[SOGGA11] Zr3NbCu2 (P4/mmm), neutral Nb vacancy, 24-atom cell: electronic density of states near the Fermi level (within about 0.4 eV) = 1.190 states/eV per atom